First-principles data

With DFT-r2SCAN, we obtain for orthorhombic MgZn2S2Te (Imm2, No. 44) (uniaxially strained by -0.8% along [100]) a strain energy of 0.379 meV atom⁻¹ and a longitudinal stress in uniaxial tension (+) or compression (−) of -0.612 GPa.
Calculations on orthorhombic Cu2SiO3 (Cmc21, No. 36) (under biaxial strain of +1.6% in the (100) plane, other dimensions fixed) with PET-MAD-S 1.6+D3(BJ) (machine-learned potential) yield a strain energy of 5.637 meV atom⁻¹ and an average in-plane stress (σxx + σyy)/2 (tensile > 0) of 5.031 GPa.
Calculations on tetragonal MgZn2O3 (I-4m2, No. 119) (biaxial ε∥ = -0.75%, (110) plane) with PBEsol+D3 yield a strain energy of 0.261 meV atom⁻¹ and an average in-plane stress (σxx + σyy)/2 (tensile > 0) of -0.609 GPa.
Calculations on trigonal HfNbSi2C4 (P3m1, No. 156) (biaxial ε∥ = -0.75%, (0001) plane) with MACE-MPA-0 (machine-learned potential) yield a strain energy of 1.278 meV atom⁻¹ and an average in-plane stress (σxx + σyy)/2 (tensile > 0) of -2.116 GPa.
With SevenNet-0 (machine-learned potential), we obtain for orthorhombic CdBeSSe (Pmn21, No. 31) (under biaxial strain of +2.4% in the (001) plane, other dimensions fixed) a strain energy of 10.30 meV atom⁻¹ and an average in-plane stress (σxx + σyy)/2 (tensile > 0) of 3.094 GPa.
Calculations on orthorhombic dicopper tin trisulfide (Imm2, No. 44) (biaxial ε∥ = +2%, (001) plane) with DFT-HSE06 yield a strain energy of 3.880 meV atom⁻¹ and an average in-plane stress (σxx + σyy)/2 (tensile > 0) of 1.521 GPa.
Calculations on D022 tantalum trialuminide (I4/mmm, No. 139) (under biaxial strain of -1.5% in the (100) plane, other dimensions fixed) with PET-OMat-S (machine-learned potential) yield a strain energy of 7.062 meV atom⁻¹ and an average in-plane stress (σxx + σyy)/2 (tensile > 0) of -4.875 GPa.
With DFT-PBEsol, we obtain for tetragonal LiAgGa2S4 (I-42m, No. 121) (biaxial ε∥ = +1.2%, (001) plane) a strain energy of 1.434 meV atom⁻¹ and an average in-plane stress (σxx + σyy)/2 (tensile > 0) of 0.976 GPa.
With DFT-r2SCAN, we obtain for Na3AuO (Pm-3m) (+3% biaxial strain in the (001) plane) a strain energy of 7.975 meV atom⁻¹ and an average in-plane stress (σxx + σyy)/2 (tensile > 0) of 2.158 GPa.
With CHGNet 0.3.0 (machine-learned potential), we obtain for orthorhombic RbO2Cl (Cmcm, No. 63) (+5.4% shear deformation between [001] and [100]) a strain energy of 1.405 meV atom⁻¹ and a τ_shear of 0.345 GPa.
Calculations on orthorhombic YPd (Cmcm, No. 63) (uniaxial ε_[010] = +2.4%, ε⊥ = 0) with MACE-MPA-0 (machine-learned potential) yield a strain energy of 4.957 meV atom⁻¹ and a longitudinal stress in uniaxial tension (+) or compression (−) of 2.765 GPa.
Calculations on rhombohedral silver indium selenide (R-3m, No. 166) (biaxial ε∥ = -1.5%, (11-20) plane) with MACE-MPA-0 (machine-learned potential) yield a strain energy of 2.953 meV atom⁻¹ and an average in-plane stress (σxx + σyy)/2 (tensile > 0) of -1.402 GPa.